First-principles data

V (space group Im-3m), Pt substituting for V, 3.12% Pt by r2SCAN => length of lattice vector a 2.984 Å, average of the 8 shortest interatomic distances from the doping site 2.633 Å, relative change in volume per atom 0.072 %
Hf2PbBaO6 (space group No. 25) by r2SCAN => length of lattice vector a 4.149 Å, b lattice parameter 8.288 Å, c 4.160 Å
NiTi3 (space group No. 63) by r2SCAN => length of lattice vector a 6.505 Å, b lattice parameter 9.270 Å, c 4.047 Å, D_calc 5.506 g/cm^3, ⟨dNN⟩ 2.568 Å, shortest interatomic distance 2.504 Å
NpPd2Si2 (space group I4/mmm), Zn substituting for Si, 1 in 10 by PBEsol (remark: not the ground state) => length of lattice vector a 4.001 Å, c 10.35 Å, average of the 5 shortest interatomic distances from the doping site 2.489 Å, relative change in volume per atom 0.281 %
ZnCdMgTe3 (space group No. 8) by HSE06 => length of lattice vector a 14.99 Å, b lattice parameter 4.511 Å, c 6.402 Å, D_calc 4.963 g/cm^3, ⟨dNN⟩ 2.717 Å, angle β between the conventional lattice vectors a and c 115.3 degrees
Co4Si5 (space group No. 11) by r2SCAN => length of lattice vector a 5.534 Å, b lattice parameter 3.377 Å, c 11.61 Å
TiLi2TeO6 (space group No. 146) by r2SCAN => length of lattice vector a 5.048 Å, c 13.39 Å
Ga3Hf (space group No. 69) by r2SCAN => length of lattice vector a 5.441 Å, b lattice parameter 5.459 Å, c 9.018 Å, D_calc 9.614 g/cm^3, ⟨dNN⟩ 2.720 Å, average distance between Ga and its 12 nearest neighbours 2.885 Å
Pb2CaBr6, 2D sheet by HSE06 => length of lattice vector a 4.403 Å, b lattice parameter 23.05 Å, thickness between the outermost atoms 3.284 Å
InZn2Y2 (space group No. 127), Lu dopant on an Y site (Lu_Y), 1 out of 12 by r2SCAN => length of lattice vector a 7.194 Å, c 4.358 Å, average of the 15 shortest interatomic distances from the doping site 3.359 Å, relative change in volume per atom -0.560 %
stannite Cu2ZnGeSe4 (space group I-42m), Te substituting for Cu, 1 in 10 by r2SCAN => length of lattice vector a 5.593 Å, c 11.42 Å, average of the 4 shortest interatomic distances from the doping site 2.848 Å, relative change in volume per atom 2.585 %
NiPt3Ca2Ge4 (space group No. 21), Pb dopant on a Ge site (Pb_Ge) (site 2 of 3), 1 out of 12 by r2SCAN => length of lattice vector a 6.021 Å, b lattice parameter 6.017 Å, c 10.30 Å, average of the 4 shortest interatomic distances from the doping site 2.735 Å, relative change in volume per atom 2.280 %
YCo9Si2 (space group I41/amd), Mn substituting for Co (12-fold site), 1 in 18 by PBEsol => length of lattice vector a 9.547 Å, c 6.203 Å, average of the 12 shortest interatomic distances from the doping site 2.571 Å, relative change in volume per atom 0.756 %
Hf3CaN4 (space group No. 194), Nb dopant on a Ca site (Nb_Ca), 1 out of 6 by r2SCAN => length of lattice vector a 3.223 Å, c 21.51 Å, average of the 6 shortest interatomic distances from the doping site 2.371 Å, relative change in volume per atom -1.224 %
HfCl2Br2 (space group No. 13), vanadium dopant on a Hf site, 1 out of 6 by r2SCAN+D3(BJ) => length of lattice vector a 6.308 Å, b lattice parameter 7.887 Å, c 6.145 Å, average of the 6 shortest interatomic distances from the doping site 2.399 Å, relative change in volume per atom -2.137 %
RhAl3 (space group P42/mnm), Fe substituting for Rh, 1 in 8 by r2SCAN => length of lattice vector a 6.468 Å, c 6.392 Å, average of the 9 shortest interatomic distances from the doping site 2.435 Å, relative change in volume per atom -1.043 %
AuK2P (space group No. 63), Hg dopant on an Au site (Hg_Au), 1 out of 8 by r2SCAN => length of lattice vector a 9.775 Å, b lattice parameter 7.507 Å, c 6.118 Å, average of the 2 shortest interatomic distances from the doping site 2.452 Å, relative change in volume per atom 0.035 %
Zn8Se3Te5 (space group No. 156) by r2SCAN => length of lattice vector a 4.201 Å, c 27.61 Å
PtPd3Te8 (space group C2/m) by r2SCAN => length of lattice vector a 10.54 Å, b lattice parameter 8.129 Å, c 8.784 Å
rock-salt PuP, Te dopant on a P site (Te_P), 1 out of 16 by PBEsol => length of lattice vector a 5.615 Å, average of the 6 shortest interatomic distances from the doping site 2.932 Å, relative change in volume per atom 2.289 %
TaB2 (space group No. 164), Lu dopant on a Ta site (Lu_Ta), 1 out of 18 by r2SCAN => length of lattice vector a 3.093 Å, c 3.325 Å, average of the 12 shortest interatomic distances from the doping site 2.458 Å, relative change in volume per atom 0.730 %
Ga8Ni3Ca3 (space group No. 2), Zn dopant on a Ga site (Zn_Ga) (7-fold site), 1 out of 16 by r2SCAN => length of lattice vector a 4.299 Å, b lattice parameter 7.992 Å, c 8.125 Å, d_avg (doped site to nearest atom) 2.504 Å, relative change in volume per atom -0.143 %
ZnCd5Se5Te (space group No. 25), Sb dopant on a Cd site (Sb_Cd) (site 5 of 5), 1 out of 10 by r2SCAN => length of lattice vector a 4.305 Å, b lattice parameter 4.359 Å, c 18.78 Å, average of the 4 shortest interatomic distances from the doping site 2.880 Å, relative change in volume per atom 2.058 %
HfTi7C2N2 (space group Pmm2) by r2SCAN => length of lattice vector a 3.108 Å, b lattice parameter 7.033 Å, c 7.182 Å